Calculated properties

We ran DFT-PBEsol on ordered Hf0.25Ti1.75N2O in Imm2, no. 44 and found that its E_form is -2.0 eV/atom.
We ran DFT (r2SCAN) on PbGeS2 in P4/mmm and found that its E_form is -0.3 eV/atom.
We ran DFT (r2SCAN) on Ag1 F6 Ru1 Tl1 in F-43m, no. 216 and found that its E_form is -1.8 eV/atom.
When B1 Ti1 in I41/amd, no. 141 is calculated with DFT-PBEsol, the C33 is 453.5 GPa, the C44 is 194.8 GPa, the Hill-averaged Poisson ratio is 0.151, the polycrystalline longitudinal elastic wave velocity vl is 10.17 km/s, the shear sound speed (polycrystalline) is 6.518 km/s and the Debye temperature derived from elastic moduli is 977.7 K. When B1 Ti1 (Pnma) is measured, the Debye temperature is 662 K (calorimetric, traces of TiB2, low-temperature specific heat).
We ran TASK on Hf1 O2 in Pmn21, no. 31 (shear strain of +2.25% between the [100] and [010] directions) and found that its electron effective mass m* is 1.11 m_e.
When Fe1 P2 Ru1 in P21/m, no. 11 is calculated with SCAN+rVV10, the DOS within ~0.2 eV of EF is 0.294 states/eV per atom, the degree of spin polarisation around EF is -11.08 % and the largest atomic spin magnetic moment is 0.606 μ_B.
When Co1 Ni1 Zn1 Zr1 in F222, no. 22 (+3% equibiaxial strain in (110)) is calculated with AM05, the DOS within ~0.2 eV of EF is 0.616 states/eV per atom and the mean magnitude of the group velocity on the Fermi surface is 3.447 10⁵ m/s.
We ran r²SCAN+D3(BJ) on RbVOCl4 in C2 (on the lattice of RbVOBr4) and found that its mean nearest-neighbour (NN) spacing is 2.243 Å and its average distance from the Cl site to its first coordination shell is 2.279 Å.